crystal, system, theory, remark, result
"scission of a ring bond in cyclo[CCCHCHCH]*, yielding CCHCHCHC*, on Ir(100)", -, RPBE//rev-vdW-DF2, not checked against measurements, reaction energy (each species adsorbed separately) -0.27 eV
the reaction SiH3Cl* → SiH3* + Cl* on Si-terminated MnP-type RhSi(011) (axes b < a < c) precovered with 12.6 Si per nm², 1.58 nm² cell, optB88-vdW//rev-vdW-DF2, not checked against measurements; the surface itself rearranges; the search may have missed a lower arrangement of the layer, reaction energy (each species adsorbed separately) -0.87 eV
"H transfer from adsorbed HCOOH to the surface, leaving adsorbed COOH, on Rh(111) already bearing 1.9 MeCp ligands per square nanometer", simulation cell of 1.57 nm² in the surface plane, r²SCAN+rVV10//rev-vdW-DF2, not checked against measurements; the slab's lower magnetic state isn't used, reaction energy (each species adsorbed separately) -0.94 eV
the reaction SiF4* → SiF3* + F* on Si-terminated IrSi(011) (axes b < a < c) precovered with 5.1 Cl per nm², 1.57 nm² cell, rev-vdW-DF2, not checked against measurements, reaction energy (each species adsorbed separately) 0.06 eV
hydroxylated anatase TiO2(001) with 4.7 terminal OH/nm², "reaction O-Ti(NMe2)3* → O-TiH(NMe2)2* + MeN=CH2 (β-hydride elimination; following O-H* + Ti(NMe2)4 → O-Ti(NMe2)3* + HNMe2; the grafted Ti is bonded to one O of the surface), 1.28 nm² slab cell", rev-vdW-DF2//r²SCAN+rVV10, not checked against measurements; the starting surface has a lower form, "reaction energy (to the separated products) 2.51 eV; reaction energy (to the separated products, at the best site found) 2.09 eV; reaction energy (to the adsorbed products, before desorption) 1.70 eV; desorption energy of the gaseous product 0.81 eV"
(110) surface of RuAl with 1.0 terrace Br per nm², "etch step *Ru + *Br → RuBr(g) (the Ru is an adatom, and takes Br from the terrace), lateral cell area of 1.00 nm²", RPBE//r²SCAN+rVV10, not checked against measurements; its electronic state is in doubt; r2SCAN+rVV10's magnetism here may be an artefact; the open-shell product is less sure, reaction energy (to the separated products) 4.23 eV; desorption energy of the gaseous product 4.60 eV
amorphous-phase Zn2SiO4, "reaction Si-O + CH3OH → Si-OCH3 + H-O of one molecule with one Si-O bond, one scissile bond (1.58 Å, chosen for a low TS), attacked Si center bound to 4 O, leaving-group O to 1 Si and 1 Zn at 136° to the scissile bond", r²SCAN+rVV10, this method missed its lab check on reaction energies; a learned potential made the glass; other bonds change too; the search is unsure in glasses with a metal; the attacked bond doesn't fully break; counted from a lower form of the glass, "reaction energy (from the free gas and the empty glass, negative if favourable) -0.13 eV"
the reaction NH3* → NH2* + H* on Mo(110) precovered with 2.3 (EtCp) per nm², 1.75 nm² cell, rev-vdW-DF2, not checked against measurements, reaction energy (each species adsorbed separately) -1.13 eV
amorphous-phase Ta3N5, "reaction Ta-N + HCl → Ta-Cl + H-N of one molecule with one Ta-N bond, one representative bond of length 2.06 Å between the attacked Ta (bound to 5 N) and the departing N (bound to 4 Ta, at 100°, 112° and 134° to the bond)", PBE0-D3(BJ) on r²SCAN+rVV10 geometries, the same calculation in r2SCAN+rVV10 missed its lab check on reaction energies; a learned potential made the glass; other bonds change too; the search is unsure in glasses with a metal; the molecule splits at another bond first; the attacked bond doesn't fully break, "reaction energy (from the free gas and the empty glass, negative if favourable) 1.57 eV"
amorphous CaMgSi2O6, "reaction Si-O + NH3 → Si-NH2 + H-O of one molecule with one Si-O bond, at one 1.68 Å bond picked as typical, with the attacked Si bonded to 4 O, and the leaving O to 2 Si and 1 Ca at angles of 89° and 124° to the bond", rev-vdW-DF2 on r²SCAN+rVV10 geometries, the same calculation in r2SCAN+rVV10 missed its lab check on reaction energies; a learned potential made the glass; other bonds change too; the search is unsure in glasses with a metal; includes a lasting rearrangement of the glass, "reaction energy (from the free gas and the empty glass, negative if favourable) 1.14 eV"
the reaction Si3H8* → SiH3SiH2SiH2* + H* on Si-terminated CoSi2(111) precovered with 6.3 CH2CHCH2 per nm², 1.12 nm² cell, optB88-vdW//rev-vdW-DF2, "not checked against measurements; the surface itself rearranges; the layer rearranges into a higher form than its reference, and a lower one may exist; an adsorbed state may be short-lived; the search may have missed a lower arrangement of the layer", reaction energy (each species adsorbed separately) 1.08 eV
dissociation step *CCCC → *CCC + *C on the (110) facet of CoAl terminated by both Al and Co, -, optB88-vdW//rev-vdW-DF2, not checked against measurements; the program warned about an electronic state, reaction energy (each species adsorbed separately) -0.02 eV
amorphous-phase GeSe2, "reaction Se-Se + HBr → Se-Br + H-Se of one molecule with one Se-Se bond, at one 2.36 Å bond picked as typical, with the attacked Se bonded to 1 Ge and 1 Se, and the leaving Se to 1 Se and 1 Ge at an angle of 101° to the bond", rev-vdW-DF2 on r²SCAN+rVV10 geometries, the same calculation in r2SCAN+rVV10 missed its lab check on reaction energies; a learned potential made the glass, "reaction energy (from the free gas and the empty glass, negative if favourable) 0.23 eV"
reaction NiCp2* → Ni(cyclo[CCHCHCHCH])(Cp)* + H* on Al-terminated Ni2Al3(10-11), -, r²SCAN+rVV10//rev-vdW-DF2, this method puts whole depositions too far uphill, reaction energy (each species adsorbed separately) -2.48 eV
"O transfer from adsorbed N2O to the surface, leaving adsorbed N2, on Ru(0001) already bearing 1.9 MeCp ligands per square nanometer", simulation cell of 1.59 nm² in the surface plane, optB88-vdW//rev-vdW-DF2, not checked against measurements, reaction energy (each species adsorbed separately) -2.84 eV
SiO2(101) (α-cristobalite) with a surface hydroxyl density of 4.9 nm⁻² in the form of single silanols, "etch step (*O)2(*S)SiF + HF(g) + NH3(g) → (*O)(*S)SiF2 + *OH + NH3(g) (HF breaking the Si-O back bond, with NH3 as the proton's relay; S in place of one of the site's O neighbours), lateral cell area of 1.63 nm²", r²SCAN+rVV10, not checked against measurements; the product is barely a minimum, "reaction energy (from the separated reactants to the adsorbed products, before desorption) -0.57 eV"
otherwise hydrogen-covered germanium (110) surface, "reaction SnCl3* + H* → SnCl2* + HCl(g) (elimination from an adsorbed fragment; the group's Cl leaves with the other site's H) at two bonded surface atoms (Ge-SnCl3 and Ge-H), 1.36 nm² slab cell", RPBE//r²SCAN+rVV10, not checked against measurements, "reaction energy (to the separated products, at the best site found) 0.55 eV"
Si2H6* scission to SiH3SiH2* + H* over Ni-terminated δ-phase Ni2Si (100) (lattice axes b < a < c) carrying 5.7 preadsorbed CO per nm², simulation cell of 1.05 nm² in the surface plane, RPBE//rev-vdW-DF2, "not checked against measurements; an adsorbate has partly split; it may split as it lands; the layer rearranges into a higher form than its reference, and a lower one may exist", reaction energy (each species adsorbed separately) -0.33 eV
the reaction AlI* + H* → Al* + HI* on Al/Cu-terminated η2-CuAl(001) (axes b < c < a), -, RPBE//rev-vdW-DF2, this method puts whole depositions too far uphill, reaction energy (each species adsorbed separately) 1.55 eV
amorphous-phase In2O3, "reaction In-O + H2S → In-SH + H-O of one molecule with one In-O bond, one representative bond of length 2.1 Å between the attacked In (bound to 5 O) and the departing O (bound to 4 In, at 99°, 106° and 126° to the bond)", r²SCAN on r²SCAN+rVV10 geometries, the same calculation in r2SCAN+rVV10 missed its lab check on reaction energies; a learned potential made the glass; other bonds change too; the search is unsure in glasses with a metal; includes a lasting rearrangement of the glass, "reaction energy (from the free gas and the empty glass, negative if favourable) 3.12 eV"
CNH2(ads) → CNH(ads) + H(ads) on Al/Cu-terminated θ-CuAl2(101), -, RPBE//rev-vdW-DF2, not checked against measurements, reaction energy (each species adsorbed separately) -0.13 eV
"reaction of adsorbed N,N'-dimethylacetamidinate with adsorbed CH3OH to give adsorbed N,N'-dimethylacetamidine and adsorbed CH3O on Co(0001)", "HMe-amd: N,N'-dimethylacetamidine, Me-amd: N,N'-dimethylacetamidinate", r²SCAN+rVV10//rev-vdW-DF2, not checked against measurements, reaction energy (each species adsorbed separately) -0.55 eV
CH3–Cl bond-breaking step CH3Cl* → CH3* + Cl* on Al-terminated D023-ZrAl3(110), -, rev-vdW-DF2, not checked against measurements, reaction energy (each species adsorbed separately) -2.03 eV
amorphous Si4O5N2, "reaction Si-N + HBr → Si-Br + H-N of one molecule with one Si-N bond, mean over 3 typical bonds", rev-vdW-DF2 on r²SCAN+rVV10 geometries, the same calculation in r2SCAN+rVV10 missed its lab check on reaction energies; a learned potential made the glass; many such bonds gave no path; at some sites the attacked bond doesn't fully break, "reaction energy (from the free gas and the empty glass, negative if favourable) 1.31 eV"